First-principles data

HSE06-D3(BJ)//r2SCAN+rVV10 with a ωB97M-V cluster correction predicts that the etch step (*Ge)3GeCl + MeOH(g) → (*Ge)3Ge(OCH3) + HCl(g) (MeOH replacing Cl) on Ge(111), with one Cl on each top Ge atom (1.25 nm² cell) (remark: r2SCAN+rVV10 missed its lab check on barriers) has an activation barrier (from the adsorbed state) of 1.20 eV, a transition-state energy (relative to the separated reactants) of 1.01 eV, a reverse barrier (from the adsorbed products) of 0.74 eV and an overall barrier (largest rise from any state to a later one, desorption included) of 1.20 eV. rev-vdW-DF2 gives the band of the umbrella of CH3 bonded to Si (one mode per cell) at the reacting site after the step SiH3CH3(g) → SiH2CH3* + H* (at the two atoms of one dimer (bare Ge and bare Ge)) on Si(001)-2×1 with all other surface sites capped by H (computational cell 2.4 nm² in area) (remark: the product may have lower forms) a harmonic wavenumber of 1234 cm-1. LC-ωPBE-D3(BJ)/SMD//B3LYP-D4 predicts that Si–F bond cleavage in Si(OH)3-F by H3PO4 in aqueous solution (extra explicit waters: 3, etchant: 1 M, mechanism: associative) (remark: this method missed its lab check) has a Gibbs energy of the reactant complex relative to the separated reactants (25 °C) of 16.9 kJ/mol, a Gibbs energy of the first transition state relative to the separated reactants (Si-O forms, 25 °C) of 37.0 kJ/mol, a Gibbs energy of the intermediate relative to the separated reactants (adduct, 25 °C) of 25.3 kJ/mol, a Gibbs energy of the second transition state relative to the separated reactants (Si-F breaks and H transfer, 25 °C) of 67.2 kJ/mol and a Gibbs energy of the product complex relative to the separated reactants (25 °C) of 30.1 kJ/mol. PBE0-D3(BJ) gives gaseous Ag(Me-amd) (Me-amd: N,N'-dimethylacetamidinato) a shortest Ag-N distance (centre to ligand) of 2.251 Å, a longest Ag-N distance (centre to ligand) of 2.256 Å, an intrinsic atomic orbital charge on the central Ag of 0.60 e and a Bader charge on the central Ag of 0.55 e. transition-state theory with Eckart tunneling on CCSD(T)//ωB97X-D3(BJ) gives the gas-phase silylation reaction MoO2Cl2 + SiH2Cl2 → MoO2(SiHCl2)Cl + HCl (remark: not checked against measurements; its basis overbinds saddles with such heavy atoms, so the barrier is probably too low) a log10 of the rate constant in cm³ molecule⁻¹ s⁻¹ (100 °C, high-pressure limit) of -37.9, a log10 of the rate constant in cm³ molecule⁻¹ s⁻¹ (200 °C, high-pressure limit) of -32.9, a log10 of the rate constant in cm³ molecule⁻¹ s⁻¹ (300 °C, high-pressure limit) of -29.7 and a log10 of the rate constant in cm³ molecule⁻¹ s⁻¹ (400 °C, high-pressure limit) of -27.4. r2SCAN+rVV10 predicts that one Hf atom on free-standing monolayer h-BN with a 21.8° tilt boundary of pentagons and heptagons, with B-B bonds (at the transition state for passing through) (remark: an electronic state is unsure) has a deformation energy of the sheet of 9.51 eV. rev-vdW-DF2 predicts that an ordered monolayer of the amine C10H6F17N (R-NH2 → RNH2*, R = 1H,1H,2H,2H-perfluorodecyl) on (001) face of bare monoclinic HfO2 (areal density 2.53 nm⁻², 2-molecule supercell) (remark: this kind of calculation missed its lab check; includes a rearrangement of the surface) has a monolayer thickness (from the uncoated surface's top atom to the molecules', not counting H) of 10.8 Å. ωB97X-D3(BJ) predicts that gaseous OSiMe3⁻ (singlet, anion of: trimethylsiloxyl radical) has a C-H bond length of 1.104 Å, a Si-C bond length of 1.916 Å and a Si-O distance of 1.567 Å.